Crystal	Symmetry	System	Functional	Remark	Result
hexagonal Ta4C3Si	P6_3/mmc	-	rev-vdW-DF2	doubtful: it includes the strain energy of another functional's geometry	energy of formation -0.61 eV/atom
hexagonal TiTaAlC	P6_3mc	-	r2SCAN	-	calculated band gap 0.00 eV
orthorhombic LiLa4AuO8	Cmmm	uniaxial strain ε = +1.5% along [001]	PBEsol	-	calculated band gap 1.74 eV
Ge2N2O	Cmc21	-1.5% uniaxial strain along [001]	r2SCAN	-	longest distance from N to its first shell of neighbours 1.832 Å; mean transverse strain 0.162 %
trigonal MgCd4ZnS6	P3m1	biaxially strained by -1.2% in the (10-10) plane	r2SCAN	-	lattice constant c 19.80 Å; density 4.269 g/cm³; mean distance to the nearest neighbour 2.457 Å; shortest distance from Cd to its first shell of neighbours 2.515 Å; longest distance from Cd to its first shell of neighbours 2.538 Å; strain normal to the (10-10) plane 1.353 %
tetragonal MnFe3	P4/mmm	biaxially strained by +1% in the (110) plane	SevenNet-l3i5 (machine-learned potential)	doubtful: it relaxed to a cell whose proportions differ from the given one's by over 8%	energy relative to the unstrained cell 0.506 meV/atom; mean in-plane stress, positive in tension 0.676 GPa
tetragonal CsKMgSe2	P-4m2	same cell size and shape as CsKMgTe2	PBEsol+SOC	-	mean electron mass 0.26 m_e
WC-type niobium(III) nitride	-	biaxially strained by -1.6% in the (0001) plane	MACE-MPA-0 (machine-learned potential)	without LO-TO splitting	top optical phonon 576 cm-1